First-principles data

## AlBSb2 (P-4m2)
SCAN results
remark: doubtful: it includes the strain energy of another functional's geometry
enthalpy of mixing ΔH_mix from the F-43m end members BSb and AlSb: 185.5 meV atom⁻¹